DFT results

formula	space group	method	remark	ΔE_mix vs. I4/mcm Ni2B and I4/mcm Ni2C [meV per atom]
tetragonal Ni8BC3	#89	DFT (LDA)	doubtful: it includes the strain energy of another functional's geometry	-2.397
tetragonal Ni8B3C	#89	DFT (r2SCAN)	doubtful: the cell and its end members may not have kept one structure	3.056